First-principles data

formula  case  functional  remark  E(TS) − E(adsorbed reactants) [eV]  transition-state energy relative to the separated reactants [eV]
hydroxylated (101) face of α-cristobalite (SiO2) bearing 4.9 Q³ silanols per nm²  etch step (*NH)2(*O)SiF + HF(g) + HF(g) → (*NH)2SiF2 + *OH + HF(g) (HF breaking the Si-O back bond, with a second HF as the proton's relay; NH in place of two of the site's O neighbours), 1.63 nm² surface cell  rev-vdW-DF2//r2SCAN+rVV10  r2SCAN+rVV10 missed its lab check on barriers; a higher saddle may lie on the way; the saddle covers only a later part of the step  1.92  0.58